{"formula": "aluminum antimonide", "sg": "P3m1", "case": "neutral V_Al center, +2.25% biaxial strain in the (0001) plane, 36-atom supercell", "xc": "DFT (LDA)", "remark": "doubtful", "net spin moment of the cell [μB]": 0.148, "largest spin moment on one atom [μB]": 0.013}
{"formula": "AlGa2N3", "sg": "Cmc21", "case": "O substituting for N (next to 2 Al and 2 Ga), 16.7% O", "xc": "DFT-PBEsol", "remark": "doubtful: the moment doesn't fit the electron count, so bands are partly filled on this k-mesh", "net spin moment of the cell [μB]": 0.504, "largest spin moment on one atom [μB]": 0.066}
{"formula": "Ag2Nb4O11", "sg": "R3c", "case": "Cl substituting for O (site 5 of 5), 1 in 22", "xc": "r2SCAN+rVV10", "net spin moment of the cell [μB]": 1, "largest spin moment on one atom [μB]": 0.238}
{"formula": "Mg2TiGeO6", "sg": "R3", "case": "N_O center (site 2 of 2), 1-in-24 replacement", "xc": "PW91", "net spin moment of the cell [μB]": 1, "largest spin moment on one atom [μB]": 0.675}
{"formula": "MgY2Te4", "sg": "P-6m2", "case": "neutral V_Y center, cell size N_atoms = 28", "xc": "DFT-PBE", "remark": "doubtful: the moment doesn't fit the electron count, so bands are partly filled on this k-mesh", "net spin moment of the cell [μB]": 1.275, "largest spin moment on one atom [μB]": 0.609}
{"formula": "NaCl-type rubidium iodide", "case": "neutral V_I center, cell size N_atoms = 32", "xc": "DFT-PBE", "net spin moment of the cell [μB]": 0.967, "largest spin moment on one atom [μB]": 0.007}
{"formula": "SnSi5C6", "sg": "P3m1", "case": "N substituting for C (site 6 of 6), 16.7% N", "xc": "DFT-PBE", "remark": "doubtful: the moment doesn't fit the electron count, so bands are partly filled on this k-mesh", "net spin moment of the cell [μB]": 0.880, "largest spin moment on one atom [μB]": 0.151}
{"formula": "ordered Hf0.5Zr0.5GeO4", "sg": "I-4", "case": "N_O center (site 2 of 2), 1-in-16 replacement", "xc": "DFT-PBE", "net spin moment of the cell [μB]": 1, "largest spin moment on one atom [μB]": 0.517}
{"formula": "antimony trisulfide", "case": "I_S center (6-fold site) in a sheet, 16.7% I-doped, at an in-plane biaxial strain of -0.5%", "xc": "PBE+D3", "remark": "doubtful", "net spin moment of the cell [μB]": 0.214, "largest spin moment on one atom [μB]": 0.101}
{"formula": "lithium scandate", "sg": "I4_1/amd", "case": "neutral V_Sc center, cell size N_atoms = 32", "xc": "revPBE", "remark": "doubtful: the moment doesn't fit the electron count, so bands are partly filled on this k-mesh", "net spin moment of the cell [μB]": 2.755, "largest spin moment on one atom [μB]": 0.414}
{"formula": "boron nitride", "sg": "Fmm2", "case": "neutral V_N center, cell size N_atoms = 24", "xc": "rSCAN", "net spin moment of the cell [μB]": 0.978, "largest spin moment on one atom [μB]": 0.045}
{"formula": "ilmenite-type zinc metatitanate", "case": "Sb_Ti center, 1-in-8 replacement", "xc": "DFT-PBE", "net spin moment of the cell [μB]": 0.927, "largest spin moment on one atom [μB]": 0.101}